{"formula": "ordered NaBr0.25Cl0.75", "sg": "Pm-3m, cubic", "xc": "HSE06@PBE", "theoretical energy band gap [eV]": 5.95}
{"formula": "C49-TiSi2(100) surface", "case": "3.5 Å slab", "xc": "SevenNet-0 (machine-learned potential)", "γ_surf [J m⁻²]": 1.77}